Computed values

Q: What does HSE06-D3(BJ)//r²SCAN+rVV10 give for the reaction Zr-O-H* + GaMe3 → Zr-O-GaMe2* + CH4 (next cycle's ligand exchange; following O-H* + ZrCl4 → O-ZrCl3* + HCl and then O-ZrCl3* + H2O → O-ZrCl2(OH)* + HCl and then O-ZrCl2(OH)* + H2O → O-ZrCl(OH)2* + HCl and then O-ZrCl(OH)2* + H2O → O-Zr(OH)3* + HCl; the grafted Zr is bonded to one O and one OH of the surface) on α-cristobalite SiO$_2$(101) with a single-silanol surface concentration of 4.9 × 10¹⁴ cm⁻² (1.63 nm² cell)?
A: The theoretical pre-reaction bandgap of the thin slab with surface states included is 7.47 eV, the highest occupied orbital energy E$_{HOMO}$ of the unreacted slab (vacuum level at zero) is -8.60 eV, the vacuum-aligned lowest empty level of the slab before the surface reaction is -1.13 eV, the theoretical HOMO–LUMO gap of the thin slab at the TS (including surface states) is 5.95 eV, the theoretical final-state band gap E$_g$ of the thin slab (with surface states, without any gas-phase product) is 5.92 eV and the E$_{HOMO}$ − E$_{vac}$ of the slab after the reaction step with any gaseous product removed is -7.31 eV.